First-principles data

Calculations on B1 ScSb (element: Sc, temperature: 1800, vacancies: 2) with PET-MAD, by classical dynamics (remark: an upper limit) yield a log10 of Sc's tracer diffusion coefficient (or its upper limit) at 1800 K with 2% of its sites empty, in dynamics under a universal potential of -8.24 cm²/s.